Task: estimate the r2SCAN result for Ca diffusion via vacancies in cubic Ta (tantalum) (Im-3m) (on Ta's site, paired with a vacancy of Ta) (remark: not checked against measurements).
Answer: migration energy for three-dimensional diffusion 0.99 eV and peak energy of the highest impurity–vacancy exchange step, measured from the most strongly bound impurity–vacancy pair 0.13 eV

Q: What does HSE06 on r²SCAN geometries give for Ag migration by the vacancy mechanism in MoC (P-6m2) (on C's site, paired with a vacancy of C) (remark: not checked against measurements; an upper bound; a hybrid on so coarse a k-mesh is unreliable in a metal; activation energies built on it missed their lab check)?
A: The migration energy in the (001) plane is 3.12 eV.

Task: estimate the PBEsol on r²SCAN geometries result for vanadium diffusion via vacancies in hexagonal MoP (molybdenum phosphide) (P-6m2) (on Mo's site, paired with a vacancy of Mo) (remark: not checked against measurements; activation energies built on it missed their lab check).
Answer: migration energy in the (001) plane 4.12 eV, Em (3D), upper bound 5.66 eV and peak energy of the highest impurity–vacancy exchange step, measured from the most strongly bound impurity–vacancy pair 3.36 eV

Q: What does DD-r²SCAN give for P-vacancy-assisted migration of P-site As in InP (indium phosphide) (path: the lowest for long-range travel, charge -1)?
A: The activation energy for migration is 2.27 eV.

Task: estimate the PBEsol on r²SCAN geometries result for Ir migration by the vacancy mechanism in NiSi (Pnma) (on Ni's site, paired with a vacancy of Ni, axes b < a < c) (remark: not checked against measurements; activation energies built on it missed their lab check).
Answer: migration barrier Em (∥ [100]) 2.84 eV, Em (3D), upper bound 2.97 eV and peak energy of the highest impurity–vacancy exchange step, measured from the most strongly bound impurity–vacancy pair 2.97 eV

Task: estimate the r2SCAN result for diffusion of the pair of substitutional Cl and a vacancy on Al sites along the Σ3 (111)[1-10] symmetric tilt grain boundary in CsCl-type IrAl (remark: not checked against measurements).
Answer: [1-10] migration barrier 1.59 eV, [11-2] migration barrier 1.59 eV, excess migration barrier over bulk for the easiest direction -0.88 eV and migration barrier in the easiest direction minus the bulk's, plus the segregation energy -1.02 eV

Task: estimate the PBEsol on r²SCAN geometries result for interstitial Ti diffusion in hexagonal VN (vanadium nitride) (P-6m2) (remark: not checked against measurements; a lower path may be missing).
Answer: migration energy in the (001) plane 1.14 eV, transition-state solution energy of Ti, highest saddle, vs. elemental bulk Ti 10.14 eV and direct interstitial hopping barrier (no intermediate substitutional configuration) 1.14 eV

Task: estimate the PBEsol on r²SCAN geometries result for K diffusion via vacancies in hexagonal Ti5Si3 (pentatitanium trisilicide) (P63/mcm) (on Ti's site, paired with a vacancy of Ti) (remark: not checked against measurements; activation energies built on it missed their lab check).
Answer: migration barrier Em (∥ [001]) 2.84 eV, Em (3D), upper bound 3.99 eV and peak energy of the highest impurity–vacancy exchange step, measured from the most strongly bound impurity–vacancy pair 2.84 eV

Q: What does optB86b-vdW on r²SCAN geometries give for Zn migration by the vacancy mechanism in HfC (Fm-3m) (on C's site, paired with a vacancy of C) (remark: not checked against measurements; activation energies built on it missed their lab check)?
A: The migration energy for three-dimensional diffusion is 3.74 eV and the peak energy of the highest impurity–vacancy exchange step, measured from the most strongly bound impurity–vacancy pair is 2.14 eV.

Q: What does r2SCAN give for Pt migration by the vacancy mechanism in Nb4N3 (I4/mmm) (on Nb's site, paired with a vacancy of Nb) (remark: not checked against measurements; activation energies built on it missed their lab check)?
A: The migration energy in the (001) plane is 4.00 eV, the Em (3D), upper bound is 4.33 eV and the peak energy of the highest impurity–vacancy exchange step, measured from the most strongly bound impurity–vacancy pair is 1.93 eV.

Q: What does PBEsol give for interstitial Br diffusion in zinc-blende ZnS (path: the lowest for long-range travel, charge +1) (remark: not checked against measurements)?
A: The activation energy for migration is 0.77 eV, the migration volume (positive if pressure raises the barrier) is -1.5 Å^3, the rate of change of the diffusion barrier with equibiaxial tensile strain in the (001) plane, lowest value over orientations is -26 meV/%, the highest slope of migration energy vs. tensile biaxial strain in the (001) plane among hop orientations is 68 meV/%, the lowest (signed) strain coefficient of the migration energy among orientations, under uniaxial tension along [110] is -16 meV/% and the maximum strain derivative of the migration barrier over orientations, uniaxial stress along [110] (tensile strain positive) is 37 meV/%.

Task: estimate the r2SCAN result for interstitial H diffusion in cubic scandium oxide (Ia-3) (path: the lowest for long-range travel, charge -1) (remark: not checked against measurements).
Answer: activation energy for migration 1.52 eV

Q: What does RPBE give for Ta-vacancy-assisted migration of Ta-site Mo in WC-type tantalum nitride (path: the lowest for long-range travel within one plane) (remark: not checked against measurements)?
A: The activation energy for migration is 3.42 eV.

Task: estimate the PBEsol on r²SCAN geometries result for Mo diffusion via vacancies in cubic ScAl (Pm-3m) (on Al's site, paired with a vacancy of Al) (remark: not checked against measurements; the whole cell distorts, so it may depend on the cell's size; an upper bound; activation energies built on it missed their lab check).
Answer: migration energy for three-dimensional diffusion 2.76 eV and peak energy of the highest impurity–vacancy exchange step, measured from the most strongly bound impurity–vacancy pair 2.58 eV

Task: estimate the RPBE result for Ni-vacancy-assisted migration of Ni-site Au in Ni (nickel) (path: the lowest for long-range travel).
Answer: activation energy for migration 1.09 eV

Task: estimate the r2SCAN result for interstitial Be diffusion in hexagonal Ti2AlN (P63/mmc) (remark: not checked against measurements).
Answer: migration energy in the (001) plane 0.94 eV, Em (3D), upper bound 4.74 eV and transition-state solution energy of Be, highest saddle, vs. elemental bulk Be 1.97 eV

Q: What does RPBE on r²SCAN geometries give for interstitial Na diffusion in hexagonal Ta5N6 (P63/mcm) (remark: not checked against measurements; a lower path may be missing; may be a little too low, as the path may rely on the cell's periodic images)?
A: The migration energy in the (001) plane is 4.68 eV, the Em (3D), upper bound is 7.99 eV and the transition-state solution energy of Na, highest saddle, vs. elemental bulk Na is 5.58 eV.